DFT results

## aqueous [Ti(NH3)(H2O)6] complex with a net charge of +4, capped trigonal prismatic, singlet
ωB97M-V/SMD//B3LYP-D4 with no outer waters results
HOMO energy: -13.476 eV
E(LUMO) (may correspond to a diffuse state): -2.541 eV
ΔE_solv (continuum model): -3355.0 kJ mol⁻¹
dipole moment (origin at the center of mass): 2.42 D

## cubic Sc2O3 (space group Ia-3), interstitial H, charge -1, C3 symmetry, local vibrational mode: the highest of 2, 2-fold degenerate
HSE06 at r²SCAN's lattice results
vibrational wavenumber in the harmonic approximation using a cell with 80 sites and a single k point: 1295 cm^-1